Pt2In3 in No. 164, at the r2SCAN equilibrium geometry by hybrid DFT (HSE06) => (ρ₀λ)_a, constant mean free path 15.5 ×10⁻¹⁶ Ω m², c-axis ρ₀λ figure of merit in the constant-mean-free-path approximation 28.2 ×10⁻¹⁶ Ω m², product of bulk resistivity and electron mean free path ρ_0λ (constant λ, conductivity averaged over directions) 18.2 ×10⁻¹⁶ Ω m²
beta1-NiZn by DFT (r2SCAN) (remark: not checked against measurements) => (ρ₀λ)_a, constant mean free path 13.6 ×10⁻¹⁶ Ω m², c-axis ρ₀λ figure of merit in the constant-mean-free-path approximation 6.29 ×10⁻¹⁶ Ω m², (ρ₀λ)_avg, average over transport directions, constant mean free path 9.80 ×10⁻¹⁶ Ω m²
NbPtGe in No. 62, geometry optimized at the r²SCAN level, axis convention b < a < c by r2SCAN + SOC => (ρ₀λ)_a, constant mean free path 23.9 ×10⁻¹⁶ Ω m², ρ₀λ product along b (constant mean free path approximation) 25.4 ×10⁻¹⁶ Ω m², c-axis ρ₀λ figure of merit in the constant-mean-free-path approximation 20.1 ×10⁻¹⁶ Ω m², product of bulk resistivity and electron mean free path ρ_0λ (constant λ, conductivity averaged over directions) 22.9 ×10⁻¹⁶ Ω m²
Mg in No. 139, at the r2SCAN equilibrium geometry by DFT (r2SCAN) (remark: in the main functional it relaxed into a higher symmetry; the lattice has imaginary phonons at 295 K in one or more functionals) => (ρ₀λ)_a, constant mean free path 8.16 ×10⁻¹⁶ Ω m², c-axis ρ₀λ figure of merit in the constant-mean-free-path approximation 8.17 ×10⁻¹⁶ Ω m², product of bulk resistivity and electron mean free path ρ_0λ (constant λ, conductivity averaged over directions) 8.16 ×10⁻¹⁶ Ω m²